## H$_3$Na$_3$O$_2$ (Cm, #8)
r2SCAN results
volumetric mass density: 2.00 g/cm³
cohesive energy E$_c$: 3.12 eV atom⁻¹

## B$_4$HOs$_4$ (P$\bar{3}$m1, #164)
r2SCAN results
volumetric mass density: 15.73 g/cm³
energy above the convex hull of competing phases: 160 meV/atom
cohesive energy E$_c$: 6.69 eV atom⁻¹
DOS at the Fermi level: 0.33 per eV per atom

## CsGaTe$_2$ (C2/c, #15)
r2SCAN+rVV10 results
volumetric mass density: 4.79 g/cm³
energy above the convex hull of competing phases: 30 meV/atom
cohesive energy E$_c$: 3.07 eV atom⁻¹

## Ga$_2$Se$_3$ (C2/m, #12)
r2SCAN+D4 results
volumetric mass density: 4.80 g/cm³